crystal  symmetry  case  functional  remark  result
Cs2Cd2SPo2  C2/m, no. 12  (010) slab, film 11.8 angstroms in thickness  PBEsol  -  EA 3.15 eV
In6GaAs7  I-4m2, no. 119  lead incorporated on the indium sublattice (site 1 of 3), sublattice concentration 1/12  SOGGA  -  energy of substitution 1.20 eV
Y4Sb3Bi  Pm-3m  Te substituting for Bi, 1 in 4  r2SCAN  -  lattice parameter a 6.227 Å; avg. dopant–NN distance (6 neighbors) 3.136 Å; ΔV/V (per-atom volumes) -0.578 %
Cu12Al3Sn  P-6m2, no. 187  -  LDA  doubtful: it includes the strain energy of another functional's geometry  energy relative to the composition-weighted average of Cu3Sn and Cu3Al in their P63/mmc forms 16.52 meV per atom
MgGa2S2Te2  P1  -  MACE-MPA-0 (machine-learned potential)  -  elastic-constant Debye temperature TD 219.1 K
In4GaAl2As7  R3m, no. 160  neutral antisite aluminum on the indium sublattice (site 4 of 4), pure-element reservoirs, 42-atom supercell  PET-MAD-S 1.6 (machine-learned potential)  -  formation energy -0.54 eV
CaLa2Zn3  P4/mmm  neutral Ca vacancy, 24-atom cell  r2SCAN+SOC  -  density of states within about 0.4 eV of the Fermi energy 0.788 states/eV per atom
In5P2Sb3  Immm, no. 71  (010) slab, film 8.7 angstroms in thickness  r2SCAN  -  surface energy per unit area 0.39 J/m^2
NdP  Fm-3m  (001) surface, 11.5 Å film  r2SCAN  doubtful: the cell isn't fully relaxed  largest on-site spin moment 3.052 μ_B
CaAu3Sn3  P2_1/m, no. 11  (010) slab, film 9.4 angstroms in thickness  PBEsol  -  density of states within about 0.2 eV of the Fermi energy 0.375 states/eV per atom
Pt7Ni2  -  (11-20) slab, approx. thickness: 7 Å, orientation: {211} (parent cubic basis), substitution: Au for outermost Pt  PBEsol  -  net magnetic moment μ 0.28 μB/atom
Sc2IrAg  Fm-3m, no. 225  (110) slab, film 9.3 angstroms in thickness  PET-OMat-S (machine-learned potential)  -  surface energy per unit area 1.12 J/m^2
Sc8PdCu2  C2/m, no. 12  (110) slab, film 13.4 angstroms in thickness  HSE06  -  density of states within about 0.2 eV of the Fermi energy 0.710 states/eV per atom
In2GaBNP3  P1, no. 1  -  PBEsol  -  volume per atom 17.3 Å³/atom
BaGa2Ge2  I4/mmm, no. 139  (100) slab, film 17.8 angstroms in thickness  r2SCAN-L  -  density of states within about 0.2 eV of the Fermi energy 0.382 states/eV per atom
Ag2Al  P4/nmm  (100) surface, 10.0 Å film  r2SCAN+rVV10  -  surface energy per unit area 1.28 J/m^2
Ba2AgAuAs2  P-6m2  -  LDA  -  calculated band gap Eg 0.00 eV
CaScTiPt2  I-4m2, no. 119  (100) slab, film 6.6 angstroms in thickness  LDA  -  electron work function 3.86 eV
Ta5NbMo6  Immm, no. 71  (001) slab, film 20.3 angstroms in thickness  r2SCAN  -  electron work function 4.66 eV
NaMg2AlSe4  I-42m, no. 121  (100) slab, film 12.6 angstroms in thickness  PET-MAD-S 1.6 (machine-learned potential)  -  surface energy per unit area 0.67 J/m^2
Sn3TeSe8  R-3m  sheet, 1 layer  LDA  doubtful: it includes the strain energy of another functional's geometry  formation energy -0.19 eV atom⁻¹
Ta2Mo5  R-3m, no. 166  -  PBEsol  -  volume per atom 15.9 Å³/atom
MoCo2Pt  -  (100) film, about 7 Å thick, with Rh for the outermost Co  TM  -  density of states within about 0.2 eV of the Fermi energy 1.043 states/eV per atom; spin polarisation near the Fermi level -16.92 %; largest on-site spin moment 1.312 μ_B
FePd2Au  P4/mmm, no. 123  (110) slab, film 5.9 angstroms in thickness  HSE06  -  density of states within about 0.2 eV of the Fermi energy 0.233 states/eV per atom; spin polarisation near the Fermi level -8.36 %
Ba2Ir2BGe2  C2/m  (010) surface, 10.7 Å film  HSE06  -  density of states within about 0.2 eV of the Fermi energy 0.332 states/eV per atom
famatinite Cu3SbS4  I-42m, no. 121  -  HSE06  -  density of states within about 0.4 eV of the Fermi energy 0.010 states/eV per atom
NbMo2  Fd-3m, no. 227  -  PET-OMat-S (machine-learned potential)  -  Hill-averaged Poisson ratio 0.422; vL (polycrystal) 5.287 km s⁻¹; polycrystalline transverse sound velocity 1.943 km s⁻¹; elastic-constant Debye temperature TD 254.0 K
Zr10Mo10B2C13  P-1, no. 2  near pair  r2SCAN  -  density of states within about 0.4 eV of the Fermi energy 0.432 states/eV per atom
In2Al3P2As3  Cm, no. 8  mercury incorporated on the aluminum sublattice (next to 1 As and 3 P), sublattice concentration 1/15  LDA  -  calculated width of the largest electronic gap close to EF 0.967 eV; calculated ε(lowest unoccupied) − ε(highest occupied) 0.000 eV
CsKIn2F6  R3, no. 146  -  N12  doubtful  CBM effective mass 0.76 m_0
Cs3F2Cl  P-3m1, no. 164  (11-20) slab, film 11.0 angstroms in thickness  PBEsol  -  EA 1.02 eV
RaS2  C2/c, no. 15  -  HSE06  doubtful  CBM effective mass 0.43 m_0